{"formula": "NiCoMn2", "sg": "Pmmm", "case": "+1% biaxial strain parallel to (001)", "xc": "DFT-PBEsol", "remark": "doubtful", "longest distance from Mn to its first shell of neighbours [Å]": 2.498}